Computed values

Formula	Space group	Case	Method	Result	observed
HfSn$_2$S$_2$Se$_4$	P3m1, no. 156	-	DFT (LDA)	orientationally averaged effective hole mass (harmonic average) 0.268 m_0	-
TiSiO$_4$	Cmmm, no. 65	-	PBEsol+U	orientationally averaged effective hole mass (harmonic average) 1.740 m_0	-
KSnF$_3$	Pm$\bar{3}$m, no. 221	-	DFT-PBEsol	orientationally averaged effective hole mass (harmonic average) 0.206 m_0; Hill-averaged shear modulus G$_H$ 14.07 GPa; E$_{VRH}$ 38.35 GPa; elastic modulus C$_{11}$ 96.23 GPa; elastic modulus C$_{12}$ 21.94 GPa	-
NaAu$_3$S$_2$	Fd$\bar{3}$m, no. 227	-	DFT-PBE	orientationally averaged effective hole mass (harmonic average) 0.586 m_0	-
ordered Ga$_{0.25}$Al$_{0.75}$P$_{0.5}$As$_{0.5}$	Pm, no. 6	+0.8% uniaxial strain parallel to [001]	DFT (LDA)	orientationally averaged effective hole mass (harmonic average) 0.244 m_0	-
Na$_2$GeO$_3$	Cmc2$_1$, no. 36	at a pressure of 10 GPa	AM05	orientationally averaged effective hole mass (harmonic average) 3.038 m_0	-
CsCNS	Pnma	-0.5% biaxial strain in the (001) plane	PBE+D3(BJ)	orientationally averaged effective hole mass (harmonic average) 4.021 m_0	-
HgZnS2	P3m1	-	DFT-r2SCAN	orientationally averaged effective hole mass (harmonic average) 0.304 m_0	-
8H-SiC	-	-	DFT-PBEsol	orientationally averaged effective hole mass (harmonic average) 0.630 m_0	SiC (α, hexagonal, P63mc): hole mass = 1 m_e
InAlSb2	P-4m2	+1% uniaxial strain along [100]	DFT-PBEsol	orientationally averaged effective hole mass (harmonic average) 0.075 m_0; energy difference ΔE with respect to the unstrained lattice 0.641 meV per atom; uniaxial stress σ (positive in tension) 0.649 GPa	-
ordered In$_{0.75}$Ga$_{0.25}$P	P3m1, no. 156	-	DFT-PBEsol	orientationally averaged effective hole mass (harmonic average) 0.154 m_0	-
HgPNI$_2$	Amm2, no. 38	at a pressure of 2 GPa	DFT (LDA)	orientationally averaged effective hole mass (harmonic average) 0.803 m_0	-